Simulation summary

1. potassium mercury phosphide K$_4$HgP$_2$ [No. 166], +1% biaxial strain in the (11-20) plane: HSE06@PBE calculated smallest direct gap 1.595 eV
2. Mn-Pb-Al compound Mn$_2$PbAl [No. 123], on the lattice of Mn2GaAl: DFT-HSE06 magnetic moment 1.56 Bohr magnetons per atom
3. L11 PtCu, +1.6% biaxial strain in the (10-10) plane: DFT-PBEsol mean atomic volume 13.7 Å³/atom
4. cubic rubidium cadmium fluoride [No. 221]: DFT (LDA) onset energy of strong light absorption (abs. coeff. 10/μm) 4.997 eV, optical reflectivity at a wavelength of 589 nm 5.546 %, refractive index n (λ = 589 nm) 1.616, Im(ñ) at 589 nm 0.000, refractive index n (λ = 193 nm) 1.665, Im(ñ) at 193 nm 0.623
5. C$_{16}$H$_{12}$Se$_2$ [No. 4]: HSE06+D3 calculated electronic band gap 3.24 eV
6. scandium palladium germanide Sc$_5$PdGe$_4$ [No. 123]: DFT-r2SCAN bulk elastic modulus 91 GPa
7. SnTa2Se4 [C2/m]: DFT-PBEsol formation energy -0.67 eV/atom
8. Ir$_2$AgPt$_3$Ni$_2$Al$_8$ [No. 38]: DFT-HSE06 calculated electronic band gap 0.00 eV
9. Hg$_2$Mn$_3$Se$_4$Te [No. 44]: DFT-r2SCAN mean atomic volume 28.4 Å³/atom
10. LaCdPO [No. 166]: DFT-r2SCAN m$_e$* 0.56 mₑ
11. Hf4AuAsO2 [P-6m2]: DFT-r2SCAN mean atomic volume 15.6 Å³/atom
12. ordered W$_{0.75}$Mo$_{0.25}$O$_3$ [No. 47], +0.8% biaxial strain in the (010) plane: HSE06@PBE calculated smallest direct gap 1.978 eV
13. Ti-Ag-Ga compound TiAgGa [No. 194], +1.5% biaxial strain in the (0001) plane: DFT-r2SCAN mean atomic volume 16.6 Å³/atom
14. Sr2BaPBi [P4/mmm]: PET-MAD-S 1.6 (machine-learned potential) lowest zone-centre optic mode frequency (negative when imaginary) -52.01 cm-1
15. copper indium hafnium oxide CuInHf$_2$O$_6$ [No. 146]: DFT (LDA) (remark: doubtful: it includes the strain energy of another functional's geometry) formation energy -2.80 eV/atom
16. Sc$_6$SnGeS$_4$ [No. 12], -2% uniaxial strain along [010]: DFT-r2SCAN lattice constant a 20.19 Å, b 3.655 Å, lattice parameter c 6.612 Å, calculated density 4.227 g cm⁻³, average nearest-neighbor distance 2.632 Å, shortest bond length from Ge to its first coordination sphere 2.705 Å
17. GaAlAsSb [P3m1], on the lattice of GaAlPSb: DFT-PBEsol elastic stiffness constant C$_{44}$ 25.48 GPa, Voigt-Reuss-Hill Poisson ratio ν$_{VRH}$ 0.312, longitudinal sound speed in the polycrystalline material 4.853 km/s, transverse acoustic velocity v$_T$ in polycrystalline form 2.538 km/s, Debye temperature Θ$_D$ from the average sound velocity 290.9 K
18. lithium manganese oxide Li$_7$Mn$_5$O$_{12}$ [No. 10]: DFT-PBEsol lattice constant a 4.860 Å, b 8.433 Å, lattice parameter c 5.006 Å, calculated density 4.407 g cm⁻³, average nearest-neighbor distance 1.940 Å, lattice angle β of the conventional cell 108.8 degrees
19. In$_3$Al$_5$Sb$_7$As [No. 160]: PET-MAD-S 1.6+D3(BJ) (machine-learned potential) elastic stiffness constant C$_{44}$ 21.03 GPa, Voigt-Reuss-Hill Poisson ratio ν$_{VRH}$ 0.295, estimated Vickers hardness (empirical correlation) 3.651 GPa, longitudinal sound speed in the polycrystalline material 4.136 km/s, transverse acoustic velocity v$_T$ in polycrystalline form 2.232 km/s, Debye temperature Θ$_D$ from the average sound velocity 238.5 K
20. CoGe$_2$ (cobalt digermanide) [No. 12]: DFT-HSE06 calculated electronic band gap 0.00 eV [expt.: CoGe2 (phase not stated): band gap = 0 eV (metallic, no gap)]
21. Au-Pd-In compound Au$_2$PdIn [No. 139]: MS1 DOS within ~0.2 eV of E$_F$ 0.352 states/eV per atom, mean Fermi speed 9.876 10⁵ m/s
22. Sr2Ga2Bi [Cmmm], +2% biaxial strain in the (001) plane: DFT-r2SCAN distance from bismuth to the furthest atom in its first coordination sphere 3.198 Å, out-of-plane strain ε$_⊥$ for the (001) orientation -1.652 %
23. Ta5W3N6 [C2/m]: DFT-r2SCAN calculated density 16.00 g cm⁻³, average nearest-neighbor distance 2.136 Å, lattice constant a 6.141 Å, b 8.463 Å, lattice parameter c 6.150 Å, lattice angle β of the conventional cell 90.13 degrees
24. Hf$_2$N$_2$Se [No. 194]: DFT-r2SCAN elastic stiffness constant C$_{33}$ 283.3 GPa, elastic stiffness constant C$_{44}$ 81.99 GPa, Voigt-Reuss-Hill Poisson ratio ν$_{VRH}$ 0.301, longitudinal sound speed in the polycrystalline material 5.185 km/s, transverse acoustic velocity v$_T$ in polycrystalline form 2.765 km/s, Debye temperature Θ$_D$ from the average sound velocity 374.5 K